* Y-Au compound YAu5 in No. 189: OFR2 mean atomic volume 18.6 A^3/atom
* MgCd2Zn3Se6 in Pmm2: DFT-LDA calculated minimum direct energy gap 1.020 eV
* barium aluminum silver germanide (BaAlAgGe2) in No. 119: GGA-PBEsol ρ0λ along c 32.55 10⁻¹⁶ Ω m²
* Au2Ga2Te3Se in No. 5: BLYP calculated band gap 0.00 eV
* Zn4As2IBr in No. 82, biaxially strained by +1.6% in the (100) plane: HSE calculated band gap 2.11 eV
* CsRb3Sr2Ca2As4 in Fmm2: rev-vdW-DF2 mean atomic volume 38.2 A^3/atom
* Ru-Rh-Ga compound RuRh2Ga3 in No. 123: HSE lowest optical phonon frequency at Γ (imaginary shown as negative) 83.50 cm^-1
* Pb6SeSTe4 in No. 12: optB88-vdW (remark: doubtful: it includes the strain energy of another functional's geometry) formation energy per atom -0.50 eV per atom
* nickel tungsten oxide (NiWO4) in No. 2: BEEF-vdW (remark: not the ground state) magnetic moment 0.33 Bohr magnetons per atom
* InAlPAs in No. 160, pressurized to 1 GPa: HSE calculated band gap 2.09 eV
* potassium lithium copper bromide (KLiCu2Br4) in No. 23, -0.5% [010] uniaxial strain: CHGNet 0.3.0 (machine-learned potential) energy relative to the unstrained structure 0.026 meV per atom, σ_uniaxial (tensile > 0) -0.060 GPa
* Ni-Pt-Co compound NiPt5Co2 in No. 139: PET-OMat-S (machine-learned potential) mean atomic volume 14.1 A^3/atom